Calculated properties

According to RPBE, ordered Ge1.5Si1.5N4 (P-6) has a computed largest gap near EF of 3.520 eV and a computed electronic gap between occupied and empty levels of 3.520 eV. According to hybrid DFT (HSE06), Cd incorporated on the Ga sublattice (CdGa) in ordered Sc0.5In0.25Ga0.25N (P21/m) (sublattice concentration 1/4) has a computed largest gap near EF of 1.679 eV, a computed electronic gap between occupied and empty levels of 0.000 eV, a net magnetic moment of the simulation cell (spin only) of 1 Bohr magnetons and a largest local magnetic moment (spin contribution) of 0.216 Bohr magnetons. According to hybrid DFT (HSE06), CuInSe2 (P-4m2) has a computed largest gap near EF of 0.694 eV and a computed electronic gap between occupied and empty levels of 0.694 eV. Experimentally, CuInSe2 (phase not stated) has a band gap of 1.04 eV (bulk material). At the DFT-PBE level, ZnSiN2 (P3m1) shows a computed largest gap near EF of 0.641 eV and a computed electronic gap between occupied and empty levels of 0.641 eV.